Calculated properties

## SiGe9 [Cm]
DFT (r2SCAN) results
average Si-site bond length (4 nearest neighbors): 2.412 Å

## MgSiO3 [P21/m]
HSE06+D3 results
average Si-site bond length (4 nearest neighbors): 1.641 Å

## Si2Ge3 [C2/m]
DFT (r2SCAN) results
average Si-site bond length (4 nearest neighbors): 2.389 Å

## Sn₅SiAs₆ [Cm, No. 8]
r²SCAN+D3(BJ) results
average Si-site bond length (4 nearest neighbors): 2.484 Å

## Cd₂Si₂AsP₃ [C2, No. 5]
hybrid DFT (HSE06) results
average Si-site bond length (4 nearest neighbors): 2.282 Å